A Sr atom (bonded to 10 C, and to 3 O of the surface) of intact adsorbed SrCp2 on hydroxylated α-cristobalite SiO2(101) (single silanols, 4.9 OH/nm²) (adsorbed at an areal density of 0.61/nm²) was studied in HSE06 ΔSCF on r2SCAN+rVV10 geometries (remark: not checked against measurements), where its core-level Sr 3d5/2 binding-energy shift (relative to Sr bonded to 10 C in gaseous SrCp2) equals -1.32 eV.